orthorhombic BaLaAgSe3 (011) (Cmcm, No. 63), Ag-terminated, with Se beneath; r2SCAN+rVV10; surface energy γ 0.60 J/m^2
orthorhombic TiRuSi (110) (Ima2, No. 46), terminated by a half-occupied layer of Ru, with Ti beneath; r2SCAN; surface energy γ 2.54 J/m^2
hexagonal Pt3In2 (0001) (P6_3/mmc, No. 194), In-terminated, with 3 Pt beneath; r2SCAN; surface energy γ 1.05 J/m^2
orthorhombic Ba5ZrN4F2 (010) (Amm2, No. 38), F-terminated, with 2 Ba beneath; r2SCAN (remark: The ionisation energy lies outside the usual range, so it may be wrong); surface energy γ 0.72 J/m^2
trigonal Mn2Fe(CN)6 (manganese ferrocyanide) (P-31m, No. 162), (11-20) slab, terminated by N (out of C2N), with a half-occupied layer of C, 2 N, 2 C (out of C2N) and Mn2Fe beneath; r2SCAN; surface energy γ 0.69 J/m^2
orthorhombic RbLiBr2 (001) (Cmcm, No. 63), terminated by a half-occupied layer of RbLiBr, with Br beneath; r2SCAN+rVV10; surface energy γ 0.28 J/m^2
rhombohedral LuBi3O6 (21-34) (R-3, No. 148), O-terminated, with O and Bi2O beneath; r2SCAN; surface energy γ 0.50 J/m^2
orthorhombic Bi2O2S (bismuth oxysulfide) (Pnnm, No. 58), (010) slab, terminated by a half-occupied layer of S, with Bi beneath; r2SCAN; surface energy γ 0.46 J/m^2
tetragonal MgPd5As (001) (P4/mmm, No. 123), terminated by a half-occupied layer of As, with 2 Pd beneath; r2SCAN; surface energy γ 1.39 J/m^2
tetragonal Ba3Sc2O5F2 (001) (I4/mmm, No. 139), F-terminated, with Ba beneath; r2SCAN; surface energy γ 0.31 J/m^2
tetragonal BaAu2Se2 (103) (I4_1/amd, No. 141), terminated by a half-occupied layer of Au, with Se beneath; r2SCAN+rVV10; surface energy γ 0.46 J/m^2
tetragonal SrPd2Al9 (101) (I4_1/amd, No. 141), terminated by a half-occupied layer of Pd, with 2 Al beneath; r2SCAN; surface energy γ 0.90 J/m^2
inverse perovskite Sr3GeO (100) (Pnma, No. 62), terminated by 2 Sr, with Ge beneath; r2SCAN+rVV10; surface energy γ 0.76 J/m^2
triclinic LaB2O4Cl (011) (P-1, No. 2), O-terminated, with BO beneath; r2SCAN; surface energy γ 0.52 J/m^2
tetragonal MgZrN2 (100) (I4_1/amd, No. 141), MgZrN2-terminated, with MgZrN2 beneath; r2SCAN; surface energy γ 1.31 J/m^2
rhombohedral Mn3C2 (01-12) (R-3c, No. 167), Mn-terminated, with C beneath; r2SCAN; surface energy γ 1.75 J/m^2
trigonal SrMg2As2 (10-12) (P-3m1, No. 164), terminated by a half-occupied layer of Sr, with Mg beneath; r2SCAN+rVV10; surface energy γ 0.90 J/m^2
rhombohedral Zn3InAlO6 (11-20) (R3m, No. 160), Zn3InAlO6-terminated, with Zn3InAlO6 beneath; r2SCAN; surface energy γ 1.21 J/m^2
A15 Mo3Ga (211) (Pm-3n, No. 223), Mo-terminated, with MoGa beneath; r2SCAN; surface energy γ 2.89 J/m^2
cubic Li4Ga3Si3O12Br (110) (P-43n, No. 218), terminated by a half-occupied layer of Li2Br, with O beneath; r2SCAN; surface energy γ 1.03 J/m^2
orthorhombic Ba4CoNbO8 (111) (Cmmm, No. 65), O-terminated, with 2 Ba beneath; r2SCAN+U; surface energy γ 0.84 J/m^2
TmBi2O4Br (P4/mmm), (102) surface, ending in O over O and Bi; r2SCAN; surface energy γ 0.58 J/m^2
Ta2PtSe7 (C2/m), (20-1) surface, ending in Se (out of TaSe) over half a plane of Se, Ta, Se, half a plane of Se, Pt, Se, Se, Ta (out of TaSe) and Se; r2SCAN+rVV10; surface energy γ 0.37 J/m^2
β-RbMnCl3·2H2O (011), Rb-terminated, with Cl beneath; r2SCAN+U; surface energy γ 0.13 J/m^2
monoclinic Ba5CrN5 (11-1) (C2/m, No. 12), N-terminated, with 2 Ba beneath; r2SCAN+rVV10; surface energy γ 0.67 J/m^2
SrZr(PO4)2 (P-1), (001) surface, ending in 2 O over P; r2SCAN; surface energy γ 0.61 J/m^2
monoclinic SrTi(PO4)2 (100) (C2/m, No. 12), O-terminated, with O beneath; r2SCAN; surface energy γ 0.99 J/m^2
rock-salt yttrium monotelluride (110), YTe-terminated, with YTe beneath; r2SCAN+rVV10; surface energy γ 0.87 J/m^2
wolframite InTaO4 (P2/c), (001) surface, ending in O over O and InTa; r2SCAN; surface energy γ 1.55 J/m^2
rhombohedral Cr3N2 (01-12) (R-3c, No. 167), terminated by a half-occupied layer of Cr, with N beneath; r2SCAN; surface energy γ 1.94 J/m^2
monoclinic Ta12MoO33 (10-1) (C2, No. 5), O-terminated, with a half-occupied layer of Ta, a half-occupied layer of O, O (out of 3 O), a half-occupied layer of Ta, 2 O (out of 3 O), a half-occupied layer of O, a half-occupied layer of Ta and O beneath; r2SCAN; surface energy γ 1.02 J/m^2
C24H26Cd2N4O10 (P-1), (010) surface, ending in H (out of HO) over H (out of CH2O2), CH (out of CH2), H (out of CH2), Cd, CHO2 (out of CH2O2), O (out of HO) and HN; r2SCAN+rVV10; surface energy γ 0.45 J/m^2